Computed values

Within r2SCAN, Ca2Ni3CuSi4 [P-4m2] is found to have a states at the Fermi level per eV per atom of its element (Ca 3d) of 0.38, a states at the Fermi level per eV per atom of its element (Ni 3d) of 0.47, a states at the Fermi level per eV per atom of its element (Cu 3d) of 0.15 and a states at the Fermi level per eV per atom of its element (Si 3p) of 0.44.

Within r²SCAN+U, triclinic ZnFe₂V₃O₁₁ [P1̄] is found to have a net moment of 0.00 μB/atom.